Simulation summary

When vanadium (V, which isn't a vacancy) on Si's site in β-Si3N4 (P63/m) (charge 0, spin 1/2, about Cs symmetry, nucleus: N with 2 Si at 1.71 to 1.72 Å and 1 V at 1.84 Å, 1.84 Å from the atom with the most spin, mean of 3 alike) is calculated with HSE06, the isotropic ¹⁴N hfcc is -6.51 MHz, the ¹⁴N anisotropic hyperfine constant b (A∥ = a + 2b) is -1.33 MHz, the CQ(¹⁴N) is 0.85 MHz, the quadrupolar asymmetry parameter ηQ is 0.83, the ∫(ρ↑ − ρ↓) dV over the atom's Voronoi cell is -0.013 electrons and the local s-channel spin population (PAW-sphere projection) is -0.003 electrons. We ran r2SCAN on HSE06 geometries on a Ca–Ca defect pair (Ca_Ga–Ca_Ga) in α-gallium nitride (charge -1, spin 1/2, about Cs symmetry, nucleus: N with 4 Ga at 1.93 to 1.96 Å, 2.94 Å from the atom with the most spin, mean of 2 alike) (remark: in a test radical the isotropic part was over 25% off the all-electron value) and found that its isotropic ¹⁴N hfcc is 4.52 MHz and its ¹⁴N anisotropic hyperfine constant b (A∥ = a + 2b) is 2.79 MHz. When a N–Be defect pair (N_C–Be_C) in diamond (carbon) (charge +1, spin 1, about C3v symmetry, nucleus: N with 3 C at 1.51 Å and 1 Be at 1.59 Å, part of the defect, 2.75 Å from the atom with the most spin) is calculated with DD-PBE0 on HSE06 geometries, the isotropic ¹⁴N hfcc is -1.30 MHz, the ¹⁴N anisotropic hyperfine constant b (A∥ = a + 2b) is -0.11 MHz, the CQ(¹⁴N) is -4.92 MHz and the ∫(ρ↑ − ρ↓) dV over the atom's Voronoi cell is 0.008 electrons. When N on O's site next to a vacancy of O in ZrSiO4 (I41/amd) (charge +2, spin 1/2, about Cs symmetry, nucleus: N with 1 Si at 1.77 Å and 2 Zr at 2.23 to 2.28 Å, part of the defect and with the most spin) is calculated with r2SCAN on HSE06 geometries (remark: in a test radical the isotropic part was over 25% off the all-electron value), the isotropic ¹⁴N hfcc is 50.8 MHz and the ¹⁴N anisotropic hyperfine constant b (A∥ = a + 2b) is 39.2 MHz. When Zr on Al's site next to a vacancy of N in wurtzite AlN (P63mc) (charge +1, spin 1/2, about Cs symmetry, nucleus: N with 4 Al at 1.88 to 1.89 Å, 3.7 Å from the atom with the most spin, mean of 2 alike) is calculated with r2SCAN on HSE06 geometries (remark: in a test radical the isotropic part was over 25% off the all-electron value), the isotropic ¹⁴N hfcc is 10.7 MHz and the ¹⁴N anisotropic hyperfine constant b (A∥ = a + 2b) is 1.55 MHz. When a N–Hf defect pair (N_O–Hf_Zr) in monoclinic zirconia (charge +2, spin 1/2, on the O site with 3 Zr at a mean 2.09 Å, about C1 symmetry, nucleus: N with 1 O at 1.38 Å, 1 Zr at 2.16 Å and 1 Hf at 2.24 Å, part of the defect and with the most spin) is calculated with PBEsol on HSE06 geometries, the isotropic ¹⁴N hfcc is 21.1 MHz, the ¹⁴N anisotropic hyperfine constant b (A∥ = a + 2b) is 35.3 MHz, the CQ(¹⁴N) is -6.31 MHz and the ∫(ρ↑ − ρ↓) dV over the atom's Voronoi cell is 0.696 electrons. We ran PBEsol on HSE06 geometries on B on the N site (B_N) in boron nitride (F-43m) (charge 0, spin 1, about Cs symmetry, nucleus: N with 4 B at 1.55 to 1.58 Å, 2.6 Å from the atom with the most spin, mean of 2 alike) (remark: the ground state is unsure) and found that its isotropic ¹⁴N hfcc is 3.06 MHz, its ¹⁴N anisotropic hyperfine constant b (A∥ = a + 2b) is 1.46 MHz, its CQ(¹⁴N) is -0.24 MHz and its ∫(ρ↑ − ρ↓) dV over the atom's Voronoi cell is 0.047 electrons. When a N–F defect pair (N_O–F_O) in disilicon dinitride oxide (Cmc21) (charge +1, spin 1/2, about Cs symmetry, nucleus: N with 3 Si at 1.72 to 1.73 Å, 2.76 Å from the atom with the most spin, mean of 2 alike) is calculated with DD-PBE0 on HSE06 geometries, the isotropic ¹⁴N hfcc is 2.21 MHz, the ¹⁴N anisotropic hyperfine constant b (A∥ = a + 2b) is 1.77 MHz, the CQ(¹⁴N) is -2.11 MHz and the ∫(ρ↑ − ρ↓) dV over the atom's Voronoi cell is 0.027 electrons. When a N–In defect pair (N_O–In_Hf) in m-hafnium oxide (charge -1, spin 1/2, on the O site with 3 Hf at a mean 2.08 Å, about C1 symmetry, nucleus: N with 2 Hf at 2.10 to 2.16 Å and 1 In at 2.11 Å, part of the defect and with the most spin) is calculated with PBEsol on HSE06 geometries (remark: this charge is never the stable one), the isotropic ¹⁴N hfcc is 16.5 MHz, the ¹⁴N anisotropic hyperfine constant b (A∥ = a + 2b) is 34.6 MHz, the CQ(¹⁴N) is 5.70 MHz and the ∫(ρ↑ − ρ↓) dV over the atom's Voronoi cell is 0.809 electrons. We ran PBEsol on HSE06 geometries on a Na–N defect pair (Na_Mg–N_O) in magnesium oxide (Fm-3m) (charge +1, spin 1/2, about Cs symmetry, nucleus: N with 1 O at 1.46 Å, 4 Mg at 1.96 to 2.38 Å and 1 Na at 2.70 Å, part of the defect and with the most spin) (remark: this charge is never the stable one) and found that its isotropic ¹⁴N hfcc is 14.8 MHz, its ¹⁴N anisotropic hyperfine constant b (A∥ = a + 2b) is 33.6 MHz, its CQ(¹⁴N) is -8.41 MHz and its ∫(ρ↑ − ρ↓) dV over the atom's Voronoi cell is 0.651 electrons. When N on O's site next to Ti on Hf's site in HfZrO4 (Pc) (polar orthorhombic phase, Hf and Zr in alternate (001) planes, charge 0, spin 1/2, on the O site with 2 Hf and 1 Zr at a mean 2.11 Å, about C1 symmetry, nucleus: N with 1 Ti at 1.94 Å, 1 Hf at 2.26 Å and 1 Zr at 2.29 Å, part of the defect and with the most spin) is calculated with r2SCAN on HSE06 geometries (remark: this charge is never the stable one; in a test radical the isotropic part was over 25% off the all-electron value), the isotropic ¹⁴N hfcc is 44.5 MHz and the ¹⁴N anisotropic hyperfine constant b (A∥ = a + 2b) is 36.6 MHz.